## TiCoAgAl (space group I-4m2)
HSE12s results
remark: doubtful: it relaxed to a cell whose proportions differ from the given one's by over 8%; without LO-TO splitting
highest Γ-point phonon frequency: 335 1/cm

## Na<sub>2</sub>CN<sub>2</sub> (sodium cyanamide) (space group C2/m, No. 12), (001) biaxial strain, ε<sub>∥</sub> = +2%, ε<sub>⊥</sub> = 0
PET-OMat-S (machine-learned potential) results
strain energy: 2.917 meV per atom
mean in-plane stress σ<sub>∥</sub> (positive = tensile): 1.644 GPa

## Mo<sub>2</sub>RhNi (space group Pmmn, No. 59)
PBEsol results
lowest zone-center optical phonon frequency (negative if imaginary): 118.5 1/cm

## Y2RePt3Si4 (space group P-4m2), +1.5% biaxial strain in the (001) plane
PBEsol results
cell volume per atom: 17.1 A^3/atom

## FePTe (space group P2<sub>1</sub>/c, No. 14)
PET-OMat-S (machine-learned potential) results
bulk modulus B<sub>0</sub>: 135 GPa

## In<sub>6</sub>AlSb<sub>7</sub> (space group R3, No. 146)
HSE06 results
cell volume per atom: 34.1 A^3/atom

## LaMoN3 (space group P21/m), +2% biaxial strain in the (001) plane
WC results
calculated direct band gap: 1.335 eV

## Cu<sub>5</sub>Ir (space group Amm2, No. 38)
PET-OMat-S (machine-learned potential) results
cell volume per atom: 12.4 A^3/atom